DFT results

| crystal | symmetry | theory | remark | ΔE$_{mix}$ vs. F$\bar{4}$3m ZnS and F$\bar{4}$3m HgS [meV per atom] |
|---|---|---|---|---|
| ZnHgS$_{2}$ | P$\bar{4}$m2 | hybrid DFT (HSE06) | doubtful: it includes the strain energy of another functional's geometry | 16.90 |